Simulation summary

Compound & Symmetry & Method & Remark & Result \\
\hline
Ca1 N4 Ti3 & R-3m & DFT-r2SCAN & - & G 172 GPa; tensile modulus 416 GPa \\
a-Al0.8Hf0.2O0.97N0.42/4H-SiC gate stack & - & DFT-r2SCAN & a learned potential made the glass & density of the insulating layer 4.65 g cm⁻³; ε_inf (insulator) 3.59 \\
hexagonal Ru(0001)/cubic SrTiO3(100) stack, coincidence cell 2 & - & r²SCAN+rVV10 & this method failed a lab check: work of separation & work of separation per unit area 1.80 J m⁻² \\
rhombohedral RbHoO2(0001) covered by orthorhombic CaSO4(100) & - & r²SCAN+rVV10 with HSE06 band edges & 4f levels left out & valence band step from RbHoO2 to CaSO4 -6.74 eV; conduction band step from RbHoO2 to CaSO4 -3.58 eV \\
P63/mmc Ti(0001) on R-3c InF3(01-12), fit 2 & - & r²SCAN+rVV10 & - & minimum interfacial distance 1.98 angstrom; interfacial dipole energy -1.35 eV \\
hexagonal CdS(11-20) covered by tetragonal CaWO4(112) & - & r²SCAN+rVV10 with HSE06 band edges & - & valence band step from CdS to CaWO4 -2.02 eV; conduction band step from CdS to CaWO4 1.37 eV \\
orthorhombic CsCuO(110)/cubic BeSe(110) stack & - & r²SCAN+rVV10 & - & work of separation per unit area 0.213 J m⁻²; minimum interfacial distance 3.65 angstrom; interfacial dipole energy -1.32 eV \\
cubic Pt(111)/rhombohedral MgTiO3(0001) stack, coincidence cell 3 & - & r²SCAN+rVV10 & - & minimum interfacial distance 2.35 angstrom; interfacial dipole energy 1.48 eV \\
Fm-3m CdF2(111) on F-43m ZnSe(111)A, fit 2 & - & r²SCAN+rVV10 & - & minimum interfacial distance 2.03 angstrom \\
cubic BaNbO3(110)/rhombohedral BaGeF6(01-12) & - & r²SCAN+rVV10 with HSE06 band edges & this method failed a lab check: a barrier's change between two metals on one substrate & n-type Schottky barrier 1.05 eV; p-type Schottky barrier 7.51 eV \\
cubic Mo(110)/tetragonal SeO2(100) & - & r²SCAN+rVV10 with HSE06 band edges & this method failed a lab check: a barrier's change between two metals on one substrate & n-type Schottky barrier 2.56 eV; p-type Schottky barrier 2.45 eV \\
cubic Pd(111)/hexagonal BeO(0001)A & - & r²SCAN+rVV10 with HSE06 band edges & this method failed a lab check: a barrier's change between two metals on one substrate & n-type Schottky barrier 6.40 eV; p-type Schottky barrier 3.19 eV \\